Computed values

| formula | space group | method | remark | calculated absorption onset relative to the band gap [eV] | E$_{onset}$ (direct absorption, α = 10/μm) [eV] | direct optical absorption coefficient α at λ = 589 nm [per μm] | theoretical maximum power conversion efficiency of a 0.5 μm thick solar cell from direct absorption [%] |
|---|---|---|---|---|---|---|---|
| C8H20AgBiI5N | P-1 | r2SCAN shifted to the HSE06 gap+SOC | - | 0.01 | 2.59 | 0.00 | 11.7 |
| AgAuF$_{6}$ | R-3 | r2SCAN shifted to the HSE06 gap | - | 0.35 | 1.73 | 71 | 21.2 |
| NaCa$_{2}$MnCl$_{8}$ | P2/m | r2SCAN+U+rVV10 shifted to the HSE06 gap | - | 0.14 | 4.59 | 0.00 | 15.8 |
| MnBO$_{3}$ | R-3 | r2SCAN+U shifted to the HSE06 gap | - | 0.05 | 1.89 | 61 | 26.0 |
| lead(IV) oxide | C2/m | r2SCAN shifted to the HSE06 gap | - | 0.39 | 2.39 | 8.0 | 18.6 |
| Li2CeBr6 | P-31m | r2SCAN+rVV10 shifted to the HSE06 gap | - | 0.24 | 2.89 | 0.00 | 6.7 |
| Ba$_{3}$VO$_{5}$ | I4/mcm | r2SCAN+U shifted to the HSE06 gap | - | 0.89 | 5.80 | 0.00 | 1.6 |
| TlAuI6 | P-1 | r2SCAN+rVV10 shifted to the HSE06 gap | - | 0.39 | 1.72 | 20 | 22.4 |
| CuNbF$_{6}$ | R-3 | r2SCAN shifted to the HSE06 gap | - | 0.02 | 1.98 | 57 | 21.7 |
| Ba$_{3}$ZrV$_{2}$O$_{9}$ | C2 | r2SCAN+U shifted to the HSE06 gap | - | 0.41 | 3.00 | 0.00 | 4.3 |
| holmium sesquiselenide | Fddd | r2SCAN+rVV10 shifted to the HSE06 gap | 4f levels left out | 0.77 | 2.96 | 0.00 | 6.6 |
| K$_{2}$CaEuSb$_{2}$ | P-4m2 | r2SCAN+rVV10 shifted to the HSE06 gap | - | 0.01 | 3.66 | 4.3 | 25.3 |
| MgV3O(PO4)3 | P21/m | r2SCAN+U shifted to the HSE06 gap | - | 0.90 | 5.14 | 0.00 | 4.2 |
| Ce$_{3}$As$_{2}$N$_{2}$ | C2/m | r2SCAN shifted to the HSE06 gap | - | 0.25 | 1.04 | 53 | 19.1 |
| Sr$_{3}$B$_{2}$N$_{4}$ | Immm | r2SCAN shifted to the HSE06 gap | - | 0.59 | 4.23 | 0.00 | 2.8 |
| Bi$_{2}$TeS$_{5}$ | Cmcm | r2SCAN shifted to the HSE06 gap+SOC | - | 0.17 | 0.93 | 29 | 17.8 |
| RbP$_{5}$ | Pmc2$_{1}$ | r2SCAN+rVV10 shifted to the HSE06 gap | - | 0.03 | 2.70 | 1.8 | 20.5 |
| monoclinic potassium bismuth uranium sulfide K2Bi2US6 | C2/m | r2SCAN+rVV10 shifted to the HSE06 gap | - | 0.56 | 4.44 | 0.00 | 3.3 |
| Zr6O11 | Pmm2 | r2SCAN shifted to the HSE06 gap | - | 0.51 | 2.08 | 11 | 18.2 |
| VNICl$_{3}$ | P-1 | r2SCAN+U+rVV10 shifted to the HSE06 gap | - | 0.06 | 2.65 | 0.00 | 11.9 |
| C$_{16}$H$_{12}$Cl$_{2}$OS | P2$_{1}$ | r2SCAN+rVV10 shifted to the HSE06 gap | - | 0.13 | 2.29 | 0.00 | 13.5 |
| K2RhH2F8 | P21/c | r2SCAN shifted to the HSE06 gap | - | 0.05 | 4.94 | 0.00 | 3.4 |
| LaGdCl$_{3}$ | C2/m | r2SCAN+rVV10 shifted to the HSE06 gap | - | 0.11 | 1.22 | 29 | 25.2 |
| Cs$_{2}$CoPt$_{2}$Se$_{4}$ | Fmmm | r2SCAN+rVV10 shifted to the HSE06 gap | - | 0.13 | 2.62 | 2.1 | 20.5 |
| KGeSe3 | P-1 | r2SCAN+rVV10 shifted to the HSE06 gap | - | 0.22 | 2.77 | 0.00 | 13.6 |
| Ba$_{2}$CaCrN$_{4}$ | Pmmn | r2SCAN shifted to the HSE06 gap | - | 0.63 | 2.91 | 0.78 | 14.8 |
| CuCrW$_{2}$O$_{8}$ | C2/c | r2SCAN+U shifted to the HSE06 gap | - | 0.12 | 1.89 | 15 | 25.5 |
| Sr$_{7}$ZrN$_{6}$ | Pbcn | r2SCAN shifted to the HSE06 gap | - | 0.34 | 3.08 | 0.34 | 15.7 |
| Rb$_{2}$Ca$_{2}$BiAs | P4mm | r2SCAN+rVV10 shifted to the HSE06 gap | - | 0.11 | 2.52 | 2.1 | 24.8 |
| SrBeTh2N4 | Cmcm | r2SCAN shifted to the HSE06 gap | - | 0.74 | 3.30 | 0.00 | 6.0 |
| NiCr(PO$_{4}$)$_{2}$ | P2$_{1}$/m | r2SCAN+U shifted to the HSE06 gap | - | 0.01 | 1.93 | 23 | 28.7 |
| Ca$_{3}$Cr$_{2}$O$_{7}$ | I4/mmm | r2SCAN+U shifted to the HSE06 gap | - | 0.28 | 2.63 | 0.00 | 10.1 |